Simulation summary

With DFT (r2SCAN), we obtain for WSn22EuO48 [Cmm2, No. 35] (remark: the magnetic order is undecided) a net moment of 0.00 μB/atom. With DFT (r2SCAN), we obtain for a (02-21) slab of CoRe3 [R-3m, No. 166] a work function of 4.95 eV. Calculations on OsMg19S20 [R-3m, No. 166] with r2SCAN+rVV10 yield a shear modulus of 58 GPa and a Young's modulus of 141 GPa. Calculations on a neutral O vacancy in Ba12V4O19 [C2/m] with DFT (r2SCAN) yield a change of the net moment by a vacancy of -2 μB.